DFT results

When tetragonal HgZn<sub>4</sub>S<sub>5</sub> [I-4, No. 82] is calculated with HSE06, the calculated band gap is 2.6 eV. We ran r2SCAN+rVV10 on rhombohedral MgAl<sub>2</sub>Se<sub>4</sub> [R-3m, No. 166] and found that its calculated band gap is 1.7 eV. We ran G0W0 with spin-orbit coupling on tetragonal AgMg<sub>2</sub>GaTe<sub>4</sub> [I-42m, No. 121] and found that its calculated band gap is 2.4 eV. When scandium aluminate perovskite is calculated with an optimally tuned hybrid, the calculated band gap is 7.6 eV. When Li4Ni3V3Sb2O16 [Cm] is calculated with r2SCAN+U, the calculated band gap is 0.4 eV. We ran HSE06 on Li32Ta31MoO64 [Cm] and found that its calculated band gap is 2.0 eV. We ran PBE0 on monoclinic Ba<sub>7</sub>Cd(O<sub>2</sub>)<sub>8</sub> [Cm, No. 8] (NM calculation) and found that its calculated band gap is 4.7 eV. We ran DD-r2SCANH with spin-orbit coupling on wurtzite-derived Mg2SbN3 [Cmc21] and found that its calculated band gap is 3.3 eV. When cubic ScMg<sub>2</sub>Ag [Fm-3m, No. 225] is calculated with r2SCAN, the calculated band gap is 0.0 eV. When BaPd2Bi2 [P21/m] is calculated with r2SCAN, the calculated band gap is 0.0 eV. We ran r2SCAN on cubic BaCaHg<sub>2</sub> [Fm-3m, No. 225] and found that its calculated band gap is 0.0 eV. When BaSi4O9 [P-6c2] is calculated with DD-RSH-CAM with spin-orbit coupling, the calculated band gap is 8.6 eV.